| crystal | symmetry | system | method | remark | result |
|---|---|---|---|---|---|
| α-cristobalite SiO₂(101) with 4.9 Si-CH₃ per 100 Å² | - | etch step (*O)3Si(CH3) + HF(g) + HF(g) → (*O)2SiF(CH3) + *OH + HF(g) (HF breaking the Si-O back bond, with a second HF as the proton's relay), simulation box with 1.63 nm² in-plane area | HSE06-D3(BJ)//r2SCAN+rVV10 | r2SCAN+rVV10 missed its lab check on barriers; a better way to the gas may need less; a higher saddle may lie on the way; the saddle covers only a later part of the step | overall barrier (largest rise from any state to a later one, desorption included) 1.48 eV |
| hafnium oxide | Pca2₁ | complex formed by a C dopant on an O site and a Ta dopant on a Hf site, charge 0, spin 1/2, on the O site with 3 Hf at a mean 2.10 Å, about C1 symmetry, nucleus: O with 3 Hf at 2.14 to 2.24 Å and 1 Ta at 2.21 Å, 2.74 Å from the atom with the most spin | HSE | this charge is never the stable one; the electron may be partly the host's own | net p spin on the atom (in its PAW sphere) 0.027 electrons |